Computed values

compound, space group, case, theory, remark, formation energy with Fermi level in mid gap [eV]
scandium tantalate, Pnc2, "point defect Cl_O, Wyckoff position 4c at (0.19, 0.21, 0.29), growth conditions giving the defect its lowest formation energy", r²SCAN with HSE06 band edges, further charges may be stable, 0.47